Simulation summary

1. AuBSe2 [I-42d]: DD-r2SCANH theoretical bandgap 1.5 eV